Computed values

Within DFT-r2SCAN, BaCu3NbO5 (Pc) is found to have an average volume per atom of 15 Å3/atom.
Within r2SCAN+rVV10, AlSnTaO6 (P21212) is found to have an average volume per atom of 11 Å3/atom.
MnTi2O6 (I41md) was studied in r2SCAN+U, where its theoretical Eg (direct) equals 1.31 eV.
beryllium fluoride (Pbcm) was studied in rev-vdW-DF2, where its ΔHf equals -3.3 eV atom⁻¹. Experiment gives BeF2 (phase not stated) a formation enthalpy of -1026.8 kJ/mol (298 K).
Within DFT-r2SCAN, In2SrTe6W (P-1) is found to have a ΔHf of -0.5 eV atom⁻¹.
Within r2SCAN+rVV10, boron oxide-II is found to have a ΔHf of -2.6 eV atom⁻¹. When B2O3 (phase not stated) is measured, the formation enthalpy is -1263.6 kJ/mol (298 K).
Nb4B (Pmc21) was studied in DFT-r2SCAN, where its average volume per atom equals 15 Å3/atom.
Within r2SCAN+U+rVV10, CuCrF8 (I4/m) (remark: the magnetic order is undecided) is found to have a magnetization M of 0.1 μB per atom.
Within DFT-r2SCAN, Fe2Pd (I4/mmm) is found to have an average volume per atom of 13 Å3/atom.
Within r2SCAN+rVV10, arsenic trifluoride (Pnma) is found to have a calculated density of 3.58 g/cm^3 and a crystal binding energy relative to isolated atoms of 3.72 eV atom⁻¹.
Within DFT-r2SCAN, H13Sr2Th4 (Pmm2) is found to have a modulus of elasticity in shear of 37 GPa and an E-modulus of 96 GPa.
Sr6TiRu3TaO18 (R3) was studied in DFT-r2SCAN, where its average volume per atom equals 13 Å3/atom.